According to r²SCAN+D3(BJ), MgPd₆Ag₅ (C2/m) has a mean density of states in a window of roughly ±0.4 eV centred on EF of 0.392 states/eV per atom.
At the vdW-DF-cx level, Hf₃CuGa₃ (C2/m) shows a mean density of states in a window of roughly ±0.4 eV centred on EF of 0.570 states/eV per atom.
According to HSE06, Pd₄Au₃Al (I4/mmm) has a mean density of states in a window of roughly ±0.4 eV centred on EF of 0.183 states/eV per atom.
According to LDA, Ti2TaGe2 (P4/mbm) has a mean density of states in a window of roughly ±0.4 eV centred on EF of 0.518 states/eV per atom.
At the PBEsol level, substitutional Cd on the Ag site (site 3 of 3) in Ag₃Cu (P4/nmm) (1 out of 24) shows a mean density of states in a window of roughly ±0.4 eV centred on EF of 0.289 states/eV per atom.
According to SOGGA, substitutional Au on the Mo site in beta-MoGe₂ (1 out of 16) has a mean density of states in a window of roughly ±0.4 eV centred on EF of 0.247 states/eV per atom.
According to r²SCAN, substitutional Sb on the Sn site in AuSnBi (P3m1) (1 out of 9) has a mean density of states in a window of roughly ±0.4 eV centred on EF of 0.493 states/eV per atom.
At the r²SCAN+SOC level, HfTi₃Mo₄C₈ (P1̄) shows a mean density of states in a window of roughly ±0.4 eV centred on EF of 0.312 states/eV per atom.
At the PBEsol level, the neutral Rh vacancy in Ti₅Rh₃ (Im3̄m) (supercell size: 32 atoms) shows a mean density of states in a window of roughly ±0.4 eV centred on EF of 1.064 states/eV per atom.
At the MGGAC level, the neutral Ge vacancy in BaMg₄Ge₂Si (P4/mmm) (supercell size: 32 atoms) shows a mean density of states in a window of roughly ±0.4 eV centred on EF of 0.085 states/eV per atom.
According to rev-vdW-DF2, substitutional Au on the Ru site (site 4 of 4) in Ru₄Rh (P3̄m1) (12.5% Au doping) has a mean density of states in a window of roughly ±0.4 eV centred on EF of 0.952 states/eV per atom.
According to PBEsol, a neutral N interstitial in V6GeSb (Pm-3) (32-atom cell) has a mean density of states in a window of roughly ±0.4 eV centred on EF of 0.920 states/eV per atom.
At the LAK level, F substituting for O in KLaTa2O6 (Fm-3m) (16.7% F) shows a mean density of states in a window of roughly ±0.4 eV centred on EF of 0.339 states/eV per atom.
At the HSE06 level, substitutional S on the Te site in Sc₆CrTe₂ (P6̄2m) (1 out of 6) shows a mean density of states in a window of roughly ±0.4 eV centred on EF of 0.549 states/eV per atom.
According to HSE06, substitutional Sn on the Si site in MgRuRhSi (F4̄3m) (1 out of 8) has a mean density of states in a window of roughly ±0.4 eV centred on EF of 0.228 states/eV per atom.
At the PBEsol level, substitutional Bi on the Ti site in TiAl₂ (I4₁/amd) (1 out of 8) shows a mean density of states in a window of roughly ±0.4 eV centred on EF of 0.533 states/eV per atom.
According to r²SCAN+D3(BJ)+SOC, substitutional Cd on the Ti site in MoSi2-type Ti₂Pd (1 out of 18) has a mean density of states in a window of roughly ±0.4 eV centred on EF of 0.787 states/eV per atom.
At the r²SCAN level, Sc₄InGeC₂ (P6̄m2) shows a mean density of states in a window of roughly ±0.4 eV centred on EF of 0.350 states/eV per atom.
According to HISS, substitutional Ag on the Ti site in ZrTiCu (P4/nmm) (1 out of 8) has a mean density of states in a window of roughly ±0.4 eV centred on EF of 0.572 states/eV per atom.
According to vdW-DF, a neutral Zr-on-Nb antisite in HfZrNb2S8 (C2/m) (24-atom cell) has a mean density of states in a window of roughly ±0.4 eV centred on EF of 0.353 states/eV per atom.
According to r²SCAN+D3(BJ), La₂Pd₄Sn₃Ge (C222) has a mean density of states in a window of roughly ±0.4 eV centred on EF of 0.533 states/eV per atom.
At the r²SCAN level, substitutional Li on the Zn site (site 2 of 3) in Ca₂Zn₄Ga₃Al (P4̄m2) (1 out of 16) shows a mean density of states in a window of roughly ±0.4 eV centred on EF of 0.334 states/eV per atom.
At the r²SCAN level, a neutral interstitial H atom in UCo₂Si₂ (Fmmm) (supercell size: 30 atoms) shows a mean density of states in a window of roughly ±0.4 eV centred on EF of 0.603 states/eV per atom, a spin polarization near the Fermi level of 17.93 %, a total spin moment per cell of 8.337 μB and a largest on-site spin moment of 2.117 μB.
According to r²SCAN+rVV10, neutral antisite Ti on the Cu sublattice (next to 4 Co, 4 Cu and 6 Ti) in Ti₄CoCu₃ (I4mm) (supercell size: 32 atoms) has a mean density of states in a window of roughly ±0.4 eV centred on EF of 0.912 states/eV per atom.
According to HSE06, CoPt₂Al₄ (C2/m) has a mean density of states in a window of roughly ±0.4 eV centred on EF of 0.138 states/eV per atom.
At the r²SCAN level, substitutional Pd on the Cu site (site 1 of 2) in AgCu₆In (P6̄m2) (1 out of 18) shows a mean density of states in a window of roughly ±0.4 eV centred on EF of 0.268 states/eV per atom.
At the r²SCAN level, substitutional Lu on the La site (12-fold site) in La₄O (R3̄m) (1 out of 28) shows a mean density of states in a window of roughly ±0.4 eV centred on EF of 1.048 states/eV per atom.
According to LDA, substitutional Ga on the W site in WRh₃ (P6₃/mmc) (25% Ga doping) has a mean density of states in a window of roughly ±0.4 eV centred on EF of 0.740 states/eV per atom.
According to GAM, HfZr₅In₆ (Immm) has a mean density of states in a window of roughly ±0.4 eV centred on EF of 0.750 states/eV per atom.
At the HISS level, a neutral Al vacancy in Zr6AlO (R-3) (32-atom cell) shows a mean density of states in a window of roughly ±0.4 eV centred on EF of 0.661 states/eV per atom.
According to N12-SX, Ta substituting for Au in Au3Cu (Pm-3m) (1 in 24) has a mean density of states in a window of roughly ±0.4 eV centred on EF of 0.292 states/eV per atom.
According to rVV10, substitutional Hg on the Ga site in TiCoPdGa (F4̄3m) (1 out of 8) has a mean density of states in a window of roughly ±0.4 eV centred on EF of 0.827 states/eV per atom, a spin polarization near the Fermi level of -6.93 % and a largest on-site spin moment of 0.751 μB.